According to r²SCAN+U, U2O(PO4)2 in Cmce has an O a-axis RMS displacement at 298 K of 0.134 angstrom, an rms vibrational amplitude of O in the b direction at 298 K of 0.118 angstrom and an rms vibrational amplitude of oxygen in the c direction at 298 K of 0.109 angstrom. According to HSE06 with spin–orbit coupling, electron transport in Sr2CaO3 in Fddd has a thermoelectric power at 300 K and a carrier density of 1e+18 cm⁻³ of -519 uV/K, a thermoelectric power at 300 K and a carrier density of 1e+19 cm⁻³ of -322 uV/K, a thermoelectric power at 300 K and a carrier density of 1e+20 cm⁻³ of -143 uV/K and a thermoelectric power at 300 K and a carrier density of 1e+21 cm⁻³ of -35 uV/K. At the r2SCAN level, BeO in P63/m (300 K) shows a median MFP of heat-carrying phonons of 150 nm, a v_median of heat-carrying phonons of 6.2 km/s and a κ-weighted median phonon relaxation time of 23 ps. At the PBEsol on HSE06 bands with spin–orbit coupling level, valence-band holes in Ga7AlP8 in F-43m (remark: The power factor isn't converged with the carriers' mesh of wavevectors) shows a multivalley density of states effective mass (300 K) of 0.94 mₑ, an effective DOS N_eff (T = 300 K) of 2.3 ×10¹⁹ per cm³, a modelled thermoelectric power at 1 × 10¹⁸ carriers/cm³ and 300 K of 450 uV/K, a modelled peak thermoelectric power factor at 300 K of 27 μW/(cm K²), an ε_inf of 9.10 and a static relative permittivity of 11.1. According to r²SCAN+rVV10, CuAlP2S6 in R3 has an energy above the ground-state hull of 3 meV/atom, a cohesive energy (E_coh) of 3.89 eV atom⁻¹ and a density of 2.90 g/cc. According to r²SCAN+U, MgV4O10 in Amm2 (300 K) has a 50% thermal conductivity accumulation frequency at 100 nm grain size of 93 cm-1 and a 90% thermal conductivity accumulation frequency at 100 nm grain size of 480 cm-1. At the r²SCAN+rVV10 level, BaCaMgP2 in Cmc21 (600 K) shows a lattice thermal conductivity κL of 1.5 W/(m K), a kL (no isotope scattering) of 1.5 W/(m K), a lattice thermal conductivity κL for 100 nm grains of 1.2 W/(m K), a thermal diffusivity α (lattice only) of 0.95 mm²/s, a CV of 1.55 MJ/(m³ K) and an anharmonic phonon linewidth as a percentage of phonon frequency (weighted by heat capacity) of 3.5. At the r2SCAN level, Zn4OF6 in P42/nmc (remark: has imaginary modes; without LO-TO splitting) shows a top zone-centre optical mode of 560 cm-1. At the r2SCAN level, Cd2P3Cl in C2/c (300 K) shows a κL along a of 2.0 W/(m K), a LTC along the b-axis of 1.3 W/(m K) and a κph ∥ c of 2.4 W/(m K). According to r²SCAN+U, Ba3NiSn2O9 in P-3m1 (remark: without LO-TO splitting) has a top zone-centre optical mode of 730 cm-1. According to r²SCAN with spin–orbit coupling, electrons in Lu2SiO5 in P21/c has a thermoelectric power at 600 K and a carrier density of 1e+18 cm⁻³ of -489 uV/K, a thermoelectric power at 600 K and a carrier density of 1e+19 cm⁻³ of -294 uV/K and a thermoelectric power at 600 K and a carrier density of 1e+20 cm⁻³ of -121 uV/K. According to r²SCAN+rVV10, Zn5Te4S in Imm2 has an energy above the ground-state hull of 30 meV/atom, a cohesive energy (E_coh) of 2.74 eV atom⁻¹, a density of 5.52 g/cc and a ΔEf with SOC of -0.585 eV atom⁻¹. According to r²SCAN+rVV10, SrAs in P-62m (remark: without LO-TO splitting) has a top zone-centre optical mode of 240 cm-1. According to r2SCAN, BaPtTeO6 in P312 (600 K) has a median MFP of heat-carrying phonons of 12 nm, a v_median of heat-carrying phonons of 2.4 km/s and a κ-weighted median phonon relaxation time of 6.0 ps. According to r2SCAN, CuGaCr4S8 in F-43m (600 K) has a 50% thermal conductivity accumulation frequency at 100 nm grain size of 74 cm-1 and a 90% thermal conductivity accumulation frequency at 100 nm grain size of 164 cm-1. At the r2SCAN level, Ba2IrNbO6 in Fm-3m shows a root-mean-square displacement of Ba along one axis at 298 K of 0.073 angstrom, a root-mean-square displacement of Ir along one axis at 298 K of 0.046 angstrom, a root-mean-square displacement of Nb along one axis at 298 K of 0.053 angstrom and a root-mean-square displacement of O along one axis at 298 K of 0.077 angstrom.